r2SCAN50+SOC predicts that MgZn3SSe3 [Cm] has a theoretical VBM–CBM gap of 5.23 eV.

MN12-SX predicts that HfRuAl2 [F-43m, no. 216] has a theoretical VBM–CBM gap of 0.51 eV.

LDA gives Zr2VC3 [Immm, no. 71] (using the Zr2TiC3 cell parameters) a theoretical VBM–CBM gap of 0.00 eV.

HSE06 predicts that NaGaSe2 [P-3m1, no. 164] (using the NaAlSe2 cell parameters) has a theoretical VBM–CBM gap of 1.62 eV.

HSEsol predicts that AlBN2 [P3m1, no. 156] (ε_biax = +0.5% in the (0001) plane) has a theoretical VBM–CBM gap of 5.52 eV.

vdW-DF-C09 gives InBNAs [R3m, no. 160] a theoretical VBM–CBM gap of 0.00 eV.

vdW-DF3-opt2 gives LaIr2Zn2 [I4/mmm] a theoretical VBM–CBM gap of 0.00 eV.

DD-RSH-CAM gives K4CdP2 [R-3m] a theoretical VBM–CBM gap of 2.01 eV.

PBEsol gives Mg3Zn2Te5 [I-4m2] a theoretical VBM–CBM gap of 1.65 eV.

HSEsol predicts that Pt3Ag [C2/m, no. 12] has a theoretical VBM–CBM gap of 0.00 eV.

Experimentally, PbF2 (Fm-3m) has a band gap of 5.0 eV (cubic). rSCAN predicts that beta-lead difluoride has a theoretical VBM–CBM gap of 4.90 eV.

r2SCAN gives W4Pt [R-3m, no. 166] a theoretical VBM–CBM gap of 0.00 eV.

PBEsol predicts that K2AgNbO4 [I-4, no. 82] (using the K2NaNbO4 cell parameters) has a theoretical VBM–CBM gap of 2.23 eV.

In experiments on BeS (F-43m), the band gap is 5.5 eV. HSE06 predicts that beryllium sulphide (BeS) [P42/mnm, no. 136] has a theoretical VBM–CBM gap of 4.31 eV.

DD-r2SCANH gives Rb2TlPO4 [Imm2, no. 44] a theoretical VBM–CBM gap of 6.69 eV.

HSE06+D3(BJ) gives Bi4SOSe2Cl4 [Cm, no. 8] (under uniaxial strain of +1.5% in the [001] direction) a theoretical VBM–CBM gap of 2.11 eV.